DFT results

According to DFT (PBE), Ta6BSi2 [P-62m] has a volume per atom of 15.6 A^3/atom. At the DFT (PBE) level, rhombohedral InAlO3 [R3m, #160] (-0.8% uniaxial strain along [0001]) shows a lowest zone-center optical phonon frequency (negative if imaginary) of 178.4 cm-1. According to PET-MAD-S 1.6 (machine-learned potential), tetragonal Li5Sn7 [I4mm, #107] has a formation enthalpy of -0.15 eV/atom. At the AM05 level, Ir3Al [Pm-3m] shows a formation enthalpy of -0.32 eV/atom.